Compound  Case  Theory  Remark  Result
threefold-coordinated Si atom with one dangling bond and three C neighbours, near the interface between SiO2 and the polar (0001) and (000-1) faces of 4H-SiC (model no. 3)  0.6 Å into the 4H-SiC from interface 1, the Si face, (0001), of 4H-SiC against SiO2, total charge 0, reaction: Si-H → bare Si + H in a nearby bond  HSE06  one path at one site in one model; the bonds that change differ from those named; this method missed its lab check  forward barrier 4.28 eV; reverse barrier 0.31 eV; reaction energy (final less initial state) 3.97 eV
V_N near the Si3N4/Si(001) interface  2.1 Å into the amorphous Si3N4 from interface 1, total charge +1, reaction: among the atoms of the N vacancy + H2, a step that breaks Si-Si and H-H and forms Si-H and Si-H  HISS  one path at one site in one model; a more direct path may be much lower; not checked against measurements  forward barrier 1.15 eV; reverse barrier 2.63 eV